Calculated properties

Task: estimate the DFT (r2SCAN) result for orthorhombic titanium tin oxide TiSn$_3$O$_8$ in Immm.
Answer: mass-specific isochoric heat capacity at 298 K 0.417 kJ/(kg K)

Q: What does r2SCAN+U give for monoclinic strontium iron ruthenium oxide Sr$_8$Fe$_2$Ru$_2$O$_{13}$ in C2/m?
A: The mass-specific isochoric heat capacity at 298 K is 0.431 kJ/(kg K).

Q: What does DFT (r2SCAN) give for orthorhombic Ba$_5$(BO$_3$)$_3$F in Pnma?
A: The mass-specific isochoric heat capacity at 298 K is 0.374 kJ/(kg K).

Q: What does r2SCAN+U+rVV10 give for C2H6NiO6 in P21/c?
A: The mass-specific isochoric heat capacity at 298 K is 0.995 kJ/(kg K).